Simulation summary

Crystal  Symmetry  Case  Method  Remark  Highest zone-center phonon [cm⁻¹]
tantalum rhodium boride (TaRh$_2$B$_4$)  Immm, no. 71  [001] axis strained uniaxially by +1.5%  DFT (PBEsol)  without LO-TO splitting  730
ordered Mg$_{0.25}$Zn$_{0.75}$Te  P$\bar{4}$m2, no. 115  -  DFT (r2SCAN)  without LO-TO splitting  293
ordered In$_{0.75}$Al$_{0.25}$Sb  I$\bar{4}$2m, no. 121  -  PET-OMAD-S (machine-learned potential)  without LO-TO splitting  294
CSe2  Pa-3  -  MACE-MPA-0+D3(BJ) (machine-learned potential)  without LO-TO splitting  1130
Zr$_3$BC$_3$  P4/mmm, no. 123  -  hybrid DFT (HSE06)  without LO-TO splitting  1284
Hg4STe3  C2/m  -  MACE-MPA-0 (machine-learned potential)  without LO-TO splitting  133
sodium copper arsenide (Na$_2$CuAs)  Cmcm, no. 63  [001] axis strained uniaxially by +2%  DFT (r2SCAN)  without LO-TO splitting  294
Zr5Li  P4/mmm  -  HISS  without LO-TO splitting  364
MnIrCo$_4$ intermetallic  F$\bar{4}$3m, no. 216  -  DFT (PBEsol)  without LO-TO splitting  408
TiCoIrAl  Pmmm  -  DFT (PBEsol)  without LO-TO splitting  378
KBa$_2$SbO  P4/mmm, no. 123  -  MACE-MPA-0 (machine-learned potential)  without LO-TO splitting  255
AlGa$_2$SbO$_7$  Cm, no. 8  -  SevenNet-0 (machine-learned potential)  without LO-TO splitting  919
Pd$_4$Ni intermetallic  I4/mmm, no. 139  [110] axis strained uniaxially by +2%  DFT (r2SCAN)  without LO-TO splitting  235
FeAl  Imma  +1% biaxial strain in the (001) plane  DFT (r2SCAN)  without LO-TO splitting  378
L10 VIr  P4/mmm  -  HISS+SOC  without LO-TO splitting  261
Rb$_2$TeO$_3$  P321, no. 150  +1.5% (0001) biaxial strain  DFT (r2SCAN)  without LO-TO splitting  763
Cu$_7$Al intermetallic  Fm$\bar{3}$m, no. 225  in the Rh$_7$Al lattice  hybrid DFT (HSE06)  without LO-TO splitting  240
orthorhombic GeS  -  applied [010]–[100] shear of +3%  optB88-vdW  without LO-TO splitting  312
MgCd$_3$S$_2$Te$_2$  P3m1, no. 156  -  DFT (PBEsol)  without LO-TO splitting  357
Sr$_3$Sc$_2$Cu$_2$O$_5$Se$_2$  I4/mmm, no. 139  -  DFT (PBEsol)  without LO-TO splitting  738
VAuGa2  P4/mmm  -  hybrid DFT (HSE06)  without LO-TO splitting  292
strontium magnesium hydride (SrMg$_2$H$_6$)  P$\bar{3}$1m, no. 162  -0.75% (11$\bar{2}$0) biaxial strain  vdW-DF-C09  without LO-TO splitting  1360
K2ZrF6  P-31m  -  DFT (PBEsol)  without LO-TO splitting  566
V5Mg  Cmmm  -  DFT (r2SCAN)  without LO-TO splitting  378